Calculated properties

Ni2Y3Si2 (space group Immm, #71), (010)-oriented surface, 10.1 Å thick film by HISS -> work function φ 3.70 eV
SnInCu (space group F-43m, #216), (110)-oriented surface, 4.5 Å thick film by HSE06 (remark: doubtful: it includes the strain energy of another functional's geometry) -> surface energy 0.62 J/m2
SnBa2Te3 (space group C2/c, #15), (001)-oriented surface, 4.5 Å thick film by WC -> electron affinity (EA) 2.69 eV
FeTi2O5 (space group Cmcm), (001) surface, 5.0 Å film by PBEsol -> magnetization M 0.50 μB/atom
AlPt2Y (space group P63/mmc, #194), (11-20)-oriented surface, 10.8 Å thick film by vdW-DF-cx -> mean density of states in a window of roughly ±0.2 eV centred on EF 0.475 states/eV per atom
Cu2AgPSe4 (space group I-42m, #121), (100)-oriented surface, 11.4 Å thick film by LDA -> calculated smallest valence-to-conduction band gap at the same k-point 1.012 eV
PbRbAs (space group P63mc, #186), neutral missing As atom, 24-atom supercell, referenced to the pure elements by SevenNet-l3i5+D3(BJ) (machine-learned potential) (remark: doubtful: the cell, or its vacuum, may be too small for this result) -> energy of formation 1.59 eV
PtNbSi (space group Pnma, #62), Hf atom occupying a Nb lattice site, site fraction 1/8 by PBEsol -> substitutional energy -0.92 eV
Au8Pt4Ca (space group C2/m, #12), neutral Au-on-Pt antisite defect, supercell of 26 atoms by HSE06 -> mean density of states in a window of roughly ±0.4 eV centred on EF 0.297 states/eV per atom
Ta2Nb2Se3S3 (space group Pm) by PBEsol -> ΔHf -1.01 eV atom⁻¹
Co2IrW, (010)-cut slab, film thickness ca. 9 Å, Miller–Bravais indices {10-10} in the hexagonal parent, Ru substitution at the outermost Ir positions by r²SCAN -> mean density of states in a window of roughly ±0.2 eV centred on EF 0.695 states/eV per atom, spin polarization near the Fermi level -12.37 %, largest local magnetic moment (spin contribution) 1.113 μ_B
VLiSi2O6 pyroxene, (001)-oriented surface, 9.9 Å thick film by r²SCAN -> surface energy 1.40 J/m2
Cu2RhBa (space group R3m, #160), Cs atom occupying a Ba lattice site, site fraction 1/8 by vdW-DF-cx (remark: doubtful: it includes the strain energy of another functional's geometry) -> substitutional energy 1.78 eV
GaRh2La2 (space group Cmce, #64), (110)-oriented surface, 10.1 Å thick film by PBEsol -> mean density of states in a window of roughly ±0.2 eV centred on EF 0.918 states/eV per atom
Au3Na2RbSb2 (space group R-3m, #166) by PBEsol -> theoretical density 7.630 g/cm³, average nearest-neighbor distance 2.952 Å, a-axis length 5.850 Å, cell length c 21.28 Å, mean nearest-neighbour (NN) distance of antimony for a coordination number of 3 2.690 Å
LaAuBi (space group P63/mmc) by HISS -> calculated energy separation between the highest filled and lowest empty states 0.000 eV
damiaoite (In2Pt) by MS-PBEl -> mean density of states in a window of roughly ±0.4 eV centred on EF 0.415 states/eV per atom
Al12Mo (space group Im-3, #204), W atom occupying a Mo lattice site, site fraction 1/4 by r2SCAN+SOC (remark: doubtful) -> mean density of states in a window of roughly ±0.4 eV centred on EF 0.299 states/eV per atom
ScSb3Se6 (space group Cm), neutral Sb vacancy (site 1 of 3), 30-atom cell by r2SCAN+D3(BJ)-ATM (remark: doubtful: the moment doesn't fit the electron count, so bands are partly filled on this k-mesh) -> total magnetic moment per cell 0.875 μ_B, largest local magnetic moment (spin contribution) 0.086 μ_B
Hf2NbMoC4 (space group R3m), (11-20) surface, 8.0 Å film by MACE-MPA-0 (machine-learned potential) -> surface energy 2.68 J/m2
Cu2ScY (space group P4/mmm, #123), (110)-oriented surface, 9.4 Å thick film by LDA -> calculated bandgap 0.00 eV
Al2FeLiO6 (space group C2/m, #12), (010)-oriented surface, 8.4 Å thick film by HISS (remark: not the ground state) -> calculated bandgap 3.05 eV
Sn6Au2Mn (space group Immm, #71), (001)-oriented surface, 7.1 Å thick film by PBEsol -> surface energy 0.57 J/m2
gallium sesquiselenide (space group C2/m, #12) by LDA -> electron effective mass 0.14 mₑ
PtFe3 (space group Pm-3n, #223), neutral missing Fe atom, supercell of 32 atoms by r²SCAN -> avg. 1NN radial relaxation around the defect (+ outward, − inward) -0.021 Å, max. displacement of host atoms 0.126 Å
AlGaSe3 (space group Cc) by PBEsol (remark: doubtful) -> electron effective mass 0.23 mₑ
Bi2Ba5O2 (space group C2/m, #12), Se atom occupying a Bi lattice site, site fraction 1/8 by PBEsol (remark: doubtful: the moment doesn't fit the electron count, so bands are partly filled on this k-mesh) -> total magnetic moment per cell 0.887 μ_B, largest local magnetic moment (spin contribution) 0.024 μ_B
Mo2WHfSi8 (space group Cmmm, #65), neutral missing Si atom (next to 1 Hf, 4 Mo and 5 Si), 24-atom supercell, referenced to the pure elements by MACE-MPA-0 (machine-learned potential) -> energy of formation 1.89 eV
AuAl (space group I4/mcm) by HSE03+SOC -> mean density of states in a window of roughly ±0.2 eV centred on EF 0.242 states/eV per atom
Pt6Cu5 (space group P1), Co substituting for Cu (site 4 of 5), 1 in 15 by HSE06 (remark: doubtful: it includes the strain energy of another functional's geometry) -> substitutional energy -0.56 eV
BaSr2Te3 (space group C2/c) by HSE06 -> mean nearest-neighbour (NN) distance of tellurium for a coordination number of 6 3.409 Å
Co3Ir5 (space group Cmmm, #65), neutral Co-on-Ir antisite defect (site 1 of 3), supercell of 32 atoms, under iridium-rich conditions by r²SCAN -> energy of formation -0.01 eV